{"compound": "MgLa2", "space_group": "Cmcm", "method": "r2SCAN+SOC", "remark": "doubtful: it includes the strain energy of another functional's geometry", "heat of formation [eV per atom]": -0.08}
{"compound": "Sc2InN3", "space_group": "P4/nmm", "method": "OFR2", "remark": "doubtful: it includes the strain energy of another functional's geometry", "heat of formation [eV per atom]": -1.43}
{"compound": "Cd2ZnSeTe2", "space_group": "Cmc21", "method": "r²SCAN", "heat of formation [eV per atom]": -0.63}
{"compound": "Pt4 S3 Se3 Te2", "space_group": "Cm, #8", "method": "PET-OMAD-S (machine-learned potential)", "remark": "doubtful: it includes the strain energy of another functional's geometry", "heat of formation [eV per atom]": -0.37}
{"compound": "As1 Nb1 O4", "space_group": "P-1, #2", "method": "MS-B86bl", "remark": "doubtful: it includes the strain energy of another functional's geometry", "heat of formation [eV per atom]": -1.90}
{"compound": "Ga1 Ir2 Mo1 Rh4", "space_group": "P4/mmm, #123", "method": "GGA-PBEsol", "heat of formation [eV per atom]": -0.31}
{"compound": "HfNb2Sn", "space_group": "P21/m", "method": "SOGGA", "remark": "doubtful: it includes the strain energy of another functional's geometry", "heat of formation [eV per atom]": -0.23}
{"compound": "V6TeSe", "space_group": "Pm-3", "method": "PET-OMat-S (machine-learned potential)", "heat of formation [eV per atom]": -0.16}
{"compound": "F2 O6 P2 Ti1", "space_group": "P-3m1, #164", "method": "r2SCAN+D3(BJ)", "heat of formation [eV per atom]": -2.80}
{"compound": "Pb1 Rb2 Se4 Sn2", "space_group": "C2/m, #12", "method": "GGA-PBEsol", "heat of formation [eV per atom]": -0.71}
{"compound": "Br1 I3 Ta1", "space_group": "C2/m, #12", "method": "r2SCAN+D3(BJ)", "heat of formation [eV per atom]": -0.90}
{"compound": "Au2 Mo1 Ni1", "space_group": "P4mm, #99", "method": "HSE", "remark": "doubtful: it includes the strain energy of another functional's geometry", "heat of formation [eV per atom]": 0.18}
{"compound": "PdSe", "space_group": "P42/mmc", "method": "GGA-PBEsol", "heat of formation [eV per atom]": -0.28}
{"compound": "plutonium trichloride", "space_group": "P63/m, #176", "experimental value": "formation enthalpy -230 kcal/mol (298 K)", "method": "r²SCAN", "remark": "doubtful: it includes the strain energy of another functional's geometry", "heat of formation [eV per atom]": -2.41}
{"compound": "Al1 Pt2 Sc3", "space_group": "Immm, #71", "method": "HSE", "remark": "doubtful: it includes the strain energy of another functional's geometry", "heat of formation [eV per atom]": -1.15}
{"compound": "Nb1 S6 Sn2", "space_group": "C2/m, #12", "system": "freestanding sheet, layer number N = 1", "method": "r2SCAN+rVV10", "heat of formation [eV per atom]": -0.70}
{"compound": "scheelite calcium tungstate", "experimental value": "formation enthalpy -1645.2 kJ/mol, or -2.8418 eV/atom (scheelite, 298 K)", "method": "HSE", "heat of formation [eV per atom]": -2.67}
{"compound": "Rb1 Sc1 Te2", "space_group": "P63/mmc, #194", "method": "GAM", "remark": "doubtful: it includes the strain energy of another functional's geometry", "heat of formation [eV per atom]": -0.87}
{"compound": "Hg5Se3Te2", "space_group": "Imm2", "method": "DFT-LDA", "remark": "doubtful: it includes the strain energy of another functional's geometry", "heat of formation [eV per atom]": -0.16}
{"compound": "La1 Pd2 Sb2 Zr1", "space_group": "P-3m1, #164", "method": "PET-OMat-S (machine-learned potential)", "heat of formation [eV per atom]": -0.94}
{"compound": "Fe2 Ga10 Hf1 Ta1", "space_group": "I4/mmm, #139", "method": "PET-OMat-S (machine-learned potential)", "heat of formation [eV per atom]": -0.21}
{"compound": "Ag2 Au1 Ca3 P1 Sb2", "space_group": "Amm2, #38", "method": "PET-OMat-S (machine-learned potential)", "heat of formation [eV per atom]": -0.69}
{"compound": "Ba2Al", "space_group": "P-62m", "method": "GGA-PBEsol", "heat of formation [eV per atom]": -0.05}
{"compound": "As4 Cd2 Li4 Mg1 Zn1", "space_group": "I-42m, #121", "method": "r²SCAN", "heat of formation [eV per atom]": -0.66}